| Crystal | Space group | Method | Cell volume per atom [Å^3/atom] |
|---|---|---|---|
| BaTc3N6 | P-62m | r²SCAN | 14 |